Simulation summary

Compound  Symmetry  Case  Functional  ⟨dNN⟩ [Å]  Vertical distance between the film's topmost and bottommost nuclei [Å]  Closest atom–atom distance [Å]
TiGeSi  #22  (110) surface plane, film 6.3 angstroms in thickness  DFT (r2SCAN)  2.457  5.958  2.406